Calculated properties

Crystal; Space group; Case; Method; Remark; Isotropic ⁶⁹Ga hyperfine coupling a [MHz]; Axial ⁶⁹Ga hyperfine coupling b (A∥ = a + 2b) [MHz]
wurtzite GaN; P63mc; Ge on Ga's site next to Li on Ga's site, charge +1, spin 1, about C1 symmetry, nucleus: Ga with 4 N at 1.93 to 1.95 Å, 1.95 Å from the atom with the most spin; HSE06; the isotropic part lacks core polarization; -50.3; -0.65